PbGe9 [R3m, No. 160] was studied in LDA, where its volume per atom equals 23.9 A^3/atom.
Within HSE06@PBE, cubic BaCl2 [Fm-3m, No. 225] is found to have a calculated lowest direct band-gap energy E_dir of 6.897 eV.
Within PBEsol, a 2D form of WTeSe is found to have an E_vac − E_VBM of 4.87 eV.
YAlP2 [P3m1, No. 156] was studied in HSE03, where its calculated electronic band gap equals 1.94 eV.
Within PBE+D3(BJ), BeHgZn2Te4 [C2, No. 5] ((001) plane strained biaxially by +1.6%) (remark: doubtful: the cell isn't fully relaxed) is found to have a volume per atom of 29.4 A^3/atom.
TiSiO4 [P2, No. 3] was studied in MACE-MPA-0 (machine-learned potential) (remark: without LO-TO splitting), where its highest optical phonon frequency at Γ equals 1045 cm⁻¹.
Within MACE-MPA-0 (machine-learned potential), PdCoNi6 [P4/mmm] is found to have a lowest zone-center optical phonon frequency (negative if imaginary) of 127.9 cm⁻¹.
Within r²SCAN, KCrVO4 [Pmmn] is found to have a maximum spin magnetic moment on a single atom of 2.850 μ_B.